The (10-11) surface of V3C (P6322) (another cut) was studied in r2SCAN, where its surface energy equals 2.83 J/m².